Simulation summary

Q: What does ωB97M-V/SMD//B3LYP-D4 give for the fourth transition state in the aqueous cleavage of the Ge-N bond of Ge(OH)3-NHGe(OH)3 (a cluster model of the oxidised surface of a nitride of Ge) by F⁻ (3 further explicit waters, etchant at 1 mol/L, associative path; at this point: Ge-N breaks)?
A: The Ge–N(leaving group) Wiberg bond index is 0.04, the IAO charge on the central Ge atom is 1.76 e and the leaving-nitrogen IAO charge is -0.98 e.

Task: estimate the ωB97M-V result for the gas-phase reaction SbH2Cl → SbH + HCl (remark: not checked against measurements; the program warned about an electronic state; the products need a change of spin).
Answer: single-step barrier height in enthalpy at 298 K 203.9 kJ mol⁻¹, single-step Gibbs free energy barrier at 298 K and 1 bar 201 kJ mol⁻¹, single-step Gibbs free energy barrier at 500 K and 1 bar 199 kJ mol⁻¹, single-step Gibbs free energy barrier at 700 K and 1 bar 198 kJ mol⁻¹ and single-step entropy of the transition state relative to the reactants at 298 K and 1 bar 9 J/(mol K)

Task: estimate the harmonic transition-state theory on RPBE//rev-vdW-DF2 result for the reaction HI* + Cl* → HCl* + I* on Mo(110).
Answer: lg(k$_f$/s⁻¹) at 200 °C, site-normalised, unit coverages 10.6, lg(k$_f$/s⁻¹) at 300 °C, site-normalised, unit coverages 11.0, lg(k$_f$/s⁻¹) at 400 °C, site-normalised, unit coverages 11.3 and 300 °C reverse rate constant per site at unit coverages, log10(k/s⁻¹) 9.1

Task: estimate the HSE06 result for an aluminum-on-bismuth substitution in rhombohedral bismuth telluride (R-3m) (remark: a further charge may be stable; this method missed its lab check).
Answer: single stable charge state of the dopant 0.00 e

Q: What does transition-state theory on ωB97M-V//r2SCAN+rVV10 give for the reaction O-H* + RuCp2 → O-Ru(C5H5)* + CpH (RuCp2 = bis(cyclopentadienyl)ruthenium) on amorphous SiO$_2$ with 4.1 OH/nm² (cell footprint 1.45 nm², gas pressure set to 10 Pa) (remark: r2SCAN+rVV10 missed its lab check on sticking probabilities; one patch of a glass that a learned potential made; the reference surface relaxed to a lower form; the slab has a lower form)?
A: The lg of the reactive collision probability at the surface at 250 °C is -14.6.

Q: What does r2SCAN+rVV10//rev-vdW-DF2 give for a (210)-oriented surface of RuAl (Pm$\bar{3}$m, cubic) (outer planes as cut: Al/Ru/Al/Ru at depths of 0.0/0.7/1.3/2.0 Å) (remark: not checked against measurements)?
A: The WF is 4.37 eV.

Q: What does LAK + Landauer transport give for the Σ99 (771)[1-10] symmetric tilt grain boundary in fcc Ir (remark: the same calculation in r2SCAN missed its lab check)?
A: The RA product is 0.444 fΩ m², the average electron reflection coefficient is 46.7 % and the Landauer conductance per unit area is 1.051 ×10¹⁵ S/m².

Task: estimate the r2SCAN+rVV10 result for the etch step (*N)3SiF + HF(g) + H2O(g) → (*N)2SiF2 + *NH + H2O(g) (HF breaking the Si-N back bond, with H2O as the proton's relay) on amorphous Si3N4 with 4.3 NH2 and 4.3 NH per nm² (at the Si that starts bonded to F at 1.61, N at 1.74, N at 1.74 and N at 1.75 Å, whose 1.74 Å bond breaks, 1.16 nm² cell) (remark: one patch of a glass that a learned potential made; one site of one small amorphous model; the surface is metastable, as it has a lower form).
Answer: E$_{HOMO}$ − E$_{vac}$ of the slab before reaction -4.72 eV and lowest unoccupied level of the slab relative to the vacuum level before reaction -0.86 eV

Q: What does HISS give for a Si dangling bond (backed by two Ge and one O) near the interface of HfO2/SiO2 on Si0.75Ge0.25(001) strained to Si (0.4 Å into the Si0.75Ge0.25 from interface 4, the lower (001) face of Si0.75Ge0.25 against SiO2, total charge -1, reaction: Si-H + H in a bond of the channel → bare Si + H2) (remark: one path at one site in one model; the bonds that change differ from those named; the products have a lower arrangement; the same calculation in HSE06 missed its lab check)?
A: The reverse reaction barrier is 0.78 eV and the energy change of the reaction (products minus reactants) is 1.01 eV.

Task: estimate the r2SCAN+rVV10 result for a free-standing HfO$_2$ slab (parent phase: tetragonal P42/nmc, orientation: (001), cation layers: 8) (indices referred to a 3.6 × 3.6 × 5.2 Å cell, in-plane lattice parameters optimized, as-cut areas used, clean surfaces) (remark: not checked against measurements; the film left that phase as it relaxed, and what it became depends on the search).
Answer: surface excess energy per unit area relative to the parent crystal, averaged over both sides 1.205 J m-2, E − E(bulk monoclinic P21/c) 366.7 meV per cation and magnitude of the vacuum potential step across the slab 0.00 eV

Q: What does r2SCAN+rVV10 give for the etch step (*Si)CF3 → *SiF + CF2(g) (CF2 leaving; once the site has reacted with 2 F2; C in place of the reacting Si atom) on (2×1)-reconstructed Si(100) surface with each dimer atom capped by a single F (supercell cross-section 1.18 nm²) (remark: its k-points omit Γ, so the gap may be too wide; may include the relief of strain in an etched pit; other bonds change too)?
A: The vacuum-aligned highest occupied level of the product slab, free of gaseous products is -6.84 eV and the E$_{LUMO}$ of the reacted slab (E$_{vac}$ = 0, any gas product removed) is -5.28 eV.

Q: What does RPBE//rev-vdW-DF2 give for the loss of one H atom from adsorbed CCOH to the Rh(211) surface, leaving CCO* and H* (remark: not checked against measurements)?
A: The reaction energy E$_{rxn}$, non-interacting separate adsorbates is -0.16 eV.

Task: estimate the transition-state theory on r2SCAN-D4//ωB97M-V result for the gas-phase reaction TaF4(OiPr) → TaHF4 + Me2CO (remark: not checked against measurements; the saddle lies below the separated products).
Answer: lg(k∞/s⁻¹) at T = 200 °C -5.8, lg(k∞/s⁻¹) at T = 300 °C -2.3 and lg(k∞/s⁻¹) at T = 400 °C 0.0

Task: estimate the optB88-vdW//r2SCAN+rVV10 result for isopropoxodimethylaluminium adsorbed on a full inhibitor layer of acetic acid (bound by AcOH → C2H3O2* + ½ H2; 7.6 per nm²), less one molecule per cell, on pristine Ru(0001) (simulation cell cross-section 1.57 nm²) (remark: not checked against measurements; the inhibitors move aside, over an unknown barrier).
Answer: energy change on adsorption of the intact molecule (negative if bound) -0.94 eV

Q: What does harmonic transition-state theory on RPBE//rev-vdW-DF2 give for the surface reaction CpH_ads → Cp_ads + H_ads on CoSi$_2$(111) with Si termination (remark: the reactant is unbound in this method, so this means little)?
A: The decadic logarithm of the forward rate coefficient in s⁻¹ at 200 °C is 8.8, the decadic logarithm of the forward rate coefficient in s⁻¹ at 300 °C is 9.9 and the decadic logarithm of the forward rate coefficient in s⁻¹ at 400 °C is 10.6.

Task: estimate the r2SCAN + Landauer transport result for the bcc Mo(110) / 3 atomic planes of Ta-terminated rock-salt TaN(111) / CsCl-type NiAl(110) junction (stack listed bottom to top, 6:5:4 surface unit cells, maximum strain 3.6%, twist between close-packed rows of successive crystals 19° then 25°) (remark: this method missed its lab check on sharp joins of pure metals; an idealized interface).
Answer: RA product 2.08 fΩ m², electron reflection coefficient R (mean), bottom Mo side incidence 70.1 %, averaged electron reflection probability from the overlying NiAl side 68.5 % and Landauer conductance per unit area 0.3339 ×10¹⁵ S/m²